Simulation summary

optB88-vdW//rev-vdW-DF2 predicts that C2H5* + O* → C2H4* + OH* on Ru(0001) (remark: the same calculation in rev-vdW-DF2 missed its lab check) has an E_act vs. separately adsorbed reactants of 1.27 eV.